Simulation summary

When Y3NiHfN5 in No. 160 is calculated with r²SCAN (remark: the magnetic order is undecided), the largest atomic moment is 1.22 μB, the magnetisation is 0.16 T and the lead of parallel spins over the best other order is 0.0 meV per magnetic atom.

When HgMnS2 in No. 12 is calculated with HSE, the theoretical band gap is 1.47 eV.

When Mn2ZnGa in P4/mmm is calculated with r²SCAN, the volume is 14.2 Å³/atom.

We ran r²SCAN on Hf3IrC2 in No. 63 and found that its volume is 14.3 Å³/atom.